Compound  System  Method  Remark  Harmonic free energy of adsorption at 10 Pa (200 °C) [eV]  Harmonic free energy of adsorption at 10 Pa (300 °C) [eV]  Harmonic free energy of adsorption at 10 Pa (400 °C) [eV]
tmeda adsorbed on Co/Si-terminated CoSi2(110)  tmeda: tetramethylethylenediamine  rev-vdW-DF2  this method missed its lab check on binding energies  0.08  0.39  0.69
AlBr2I on the Al-terminated (110) surface of D0₂₃ ZrAl3  -  rev-vdW-DF2  this method missed its lab check on binding energies  -1.13  -0.87  -0.60